With r2SCAN meta-GGA, we obtain for the (0001) surface of RbAu3Se2 (P-3m1) (remark: may be polar) a γ_surf of 0.40 J/m².
Calculations on TaNb2O6 (P4_2/mnm) with HSE06 with spin-orbit coupling where it matters, at 300 K (remark: without spin-orbit coupling) yield a HSE06 electron DOS mass of 1.50 m_e.